Computed values

CCSD(T)//ωB97X-D3(BJ) run on homogeneous gas reaction in which Ir(CH2CHCH2)(CO)3 oxidatively adds HCl to afford IrH(CH2CHCH2)Cl(CO)3 (remark: the same calculation in ωB97M-V missed its lab check on activation energies; its basis overbinds saddles with such heavy atoms, so the barrier is probably too low) finished: activation enthalpy ΔH‡ at 298 K for the singlet pathway from isolated reactants = 102.6 kJ/mol